Simulation summary

CaRhAl₄Si₂ (P4/mmm) by DFT (PBEsol) => incompressibility 97 GPa
cotunnite hafnium(IV) oxide (Pnma), -2.4% equibiaxial strain in (001) by DFT (r2SCAN) => E_strain 17.38 meV/atom, average in-plane stress (σxx + σyy)/2 (tensile > 0) -12.19 GPa
Hf₂ZnN (R-3m), +1.2% equibiaxial strain in (0001) by r2SCAN+D3(BJ)-ATM => calculated Eg 0.00 eV
Sc2AlIn (Fm-3m) by DFT (PBEsol) (remark: without LO-TO splitting) => highest Γ-point phonon frequency 253 cm-1